BaAgF5 (P-1), point defect O_F (site 2 of 5), sublattice concentration 1/20 by PBEsol => net spin moment of the cell 1 μB, largest spin moment on one atom 0.788 μB
InAl5P2As4 (P1), neutral As vacancy (site 3 of 4), 24-atom cell by r2SCAN (remark: doubtful: the moment doesn't fit the electron count, so bands are partly filled on this k-mesh) => net spin moment of the cell 0.889 μB, largest spin moment on one atom 0.101 μB
InGa3N4 (Pmm2), point defect C_N (next to 2 Ga and 2 In), sublattice concentration 1/16 by LDA (remark: doubtful: the moment doesn't fit the electron count, so bands are partly filled on this k-mesh) => net spin moment of the cell 0.852 μB, largest spin moment on one atom 0.419 μB
In2GaAl4P7 (Cm), point defect V_In× (site 1 of 2), 28-atom simulation cell by r2SCAN (remark: doubtful: the moment doesn't fit the electron count, so bands are partly filled on this k-mesh) => net spin moment of the cell 2.195 μB, largest spin moment on one atom 0.440 μB
haydeeite (MgH6Cu3O6Cl2), point defect P_O, sublattice concentration 1/18 by PBEsol => net spin moment of the cell 6 μB, largest spin moment on one atom 0.611 μB
tetragonal silver gallium disulfide, point defect Cr_Ag, sublattice concentration 1/8 by r2SCAN => net spin moment of the cell 5.001 μB, largest spin moment on one atom 4.175 μB
beta-plumbic oxide, point defect Sr_Pb, sublattice concentration 1/8 by AM05 => net spin moment of the cell 1.999 μB, largest spin moment on one atom 0.445 μB
Cu2CoSiO5 (C2/m), point defect Fe_Co, sublattice concentration 1/4 by r2SCAN => net spin moment of the cell 21 μB, largest spin moment on one atom 3.847 μB
MgCu2P2O8 (P1), point defect P_Cu× (site 2 of 2), 26-atom simulation cell by AM05 (remark: doubtful: the run may have ended in a false, metastable or unconverged electronic or spin state) => net spin moment of the cell 0.004 μB, largest spin moment on one atom 0.002 μB
beta-dialuminium titanium pentaoxide (Cmcm), point defect W_Ti, sublattice concentration 1/6 by r2SCAN => net spin moment of the cell 2 μB
Hf3N2O3 (Cmc2_1), point defect C_N (3-fold site), sublattice concentration 1/8 by MS1 => net spin moment of the cell 1 μB, largest spin moment on one atom 0.297 μB
O1-NiO2 (P-3m1), Cu substituting for Ni, 1 in 9 by r²SCAN+D3(BJ)+SOC => net spin moment of the cell 1 μB, largest spin moment on one atom 0.489 μB, largest orbital moment on one atom, in size 0.028 μB
LaAgSeTe (P21/c), Co substituting for Ag, 25% Co by mTASK => net spin moment of the cell 2 μB, largest spin moment on one atom 2.034 μB
Mn3Al8CdSi (P1), close pair by r2SCAN (remark: doubtful: the moment doesn't fit the electron count, so bands are partly filled on this k-mesh) => net spin moment of the cell 10.7 μB, largest spin moment on one atom 2.180 μB
CaOF (C2/m), point defect N_O, sublattice concentration 1/8 by rMS-RPBEl => net spin moment of the cell 1 μB, largest spin moment on one atom 0.456 μB
Sr2CuInO3S (P4/nmm), point defect K_Sr (4-fold site), sublattice concentration 1/8 by r²SCAN-L (remark: doubtful) => net spin moment of the cell 0.219 μB, largest spin moment on one atom 0.030 μB
zinc blende aluminum monophosphide, point defect Br_P, doped with 6.25% bromine by r2SCAN (remark: doubtful) => net spin moment of the cell 0.146 μB, largest spin moment on one atom 0.007 μB
AlGeTe3, point defect V_Al× in a sheet, 40-atom simulation cell by PBEsol (remark: doubtful: the moment doesn't fit the electron count, so bands are partly filled on this k-mesh) => net spin moment of the cell 2 μB, largest spin moment on one atom 0.133 μB
InGaAl2P4 (Amm2), point defect V_Al×, 32-atom simulation cell by PBEsol (remark: doubtful) => net spin moment of the cell 0.181 μB, largest spin moment on one atom 0.017 μB
KTl2Br3 (C2/m), point defect Te_Br (site 2 of 2), sublattice concentration 1/15 by PBEsol => net spin moment of the cell 1 μB, largest spin moment on one atom 0.331 μB
ZnCrAlS4 (Imma), point defect Cr_Al×, 28-atom simulation cell by PBEsol => net spin moment of the cell 15 μB, largest spin moment on one atom 2.747 μB
In5Ga3TeSe7 (Pm), point defect Se_Ga× (site 3 of 3), 32-atom simulation cell by rVV10 => net spin moment of the cell 0.969 μB, largest spin moment on one atom 0.360 μB
CaHfSiO5 (C2/c), point defect Lu_Ca, doped with 25% lutetium by HSE06 (remark: doubtful) => net spin moment of the cell 0.250 μB, largest spin moment on one atom 0.063 μB
MgCd4Hg3S8 (P3m1), point defect Sb_Hg (site 3 of 3), sublattice concentration 1/9 by HLE17 (remark: doubtful: the moment doesn't fit the electron count, so bands are partly filled on this k-mesh) => net spin moment of the cell 0.810 μB, largest spin moment on one atom 0.269 μB
InGa2AlP4 (Amm2), point defect P_Ga× (site 1 of 2), 32-atom simulation cell by PBEsol (remark: doubtful) => net spin moment of the cell 0.218 μB, largest spin moment on one atom 0.029 μB
MgGe2O5 (C2/c), Sb substituting for Ge (4-fold site), 1 in 8 by r2SCAN => net spin moment of the cell 1 μB, largest spin moment on one atom 0.196 μB
Tl2CuAsO4 (P2_1), point defect V_Tl× (4-fold site), 32-atom simulation cell by PBEsol (remark: doubtful) => net spin moment of the cell 1 μB
BaGa2B2O7 (Cmcm), point defect V_Ga×, 24-atom simulation cell by DD-r²SCANH => net spin moment of the cell 3 μB, largest spin moment on one atom 0.770 μB
Mg5SSe4 (Immm), P substituting for S, 1 in 7 by PBEsol => net spin moment of the cell 1 μB, largest spin moment on one atom 0.350 μB
hexagonal magnesium boronitride, point defect Lu_Mg (4-fold site), sublattice concentration 1/24 by r2SCAN (remark: doubtful) => net spin moment of the cell 0.778 μB, largest spin moment on one atom 0.022 μB
SrVO3 (P2_1/m), point defect Bi_V, sublattice concentration 1/6 by r²SCAN+D3(BJ) => net spin moment of the cell 4 μB, largest spin moment on one atom 0.763 μB
α-TeO2 (P41212), Br substituting for O, 1 in 16 by PBEsol => net spin moment of the cell 0.969 μB, largest spin moment on one atom 0.136 μB